Calculated properties

The complex formed by a manganese substitutional on gallium and a nitrogen interstitial in wurtzite gallium nitride (charge -1, spin 2, about Cs symmetry, nucleus: Ga with 4 N at 1.91 to 1.97 Å, 3.26 Å from the atom with the most spin) was studied in PBEsol on HSE06 geometries (remark: the isotropic part lacks core polarization), where its ⁶⁹Ga isotropic hyperfine coupling equals 11.4 MHz and its Ga-69 dipolar hyperfine constant A_dip (A∥ = A_iso + 2A_dip) equals 0.78 MHz.
Within r2SCAN on HSE06 geometries, Li on Ga's site next to a vacancy of O in beta-Ga2O3 in C2/m (charge +2, spin 1, on the Ga site with 4 O at a mean 1.84 Å and the O site with 3 Ga at a mean 1.91 Å, about Cs symmetry, nucleus: Ga with 4 O at 1.82 to 1.86 Å, 3.3 Å from the atom with the most spin) (remark: the isotropic part lacks core polarization; in a test radical the isotropic part was over 25% off the all-electron value) is found to have a ⁶⁹Ga isotropic hyperfine coupling of -27.1 MHz and a Ga-69 dipolar hyperfine constant A_dip (A∥ = A_iso + 2A_dip) of 0.58 MHz.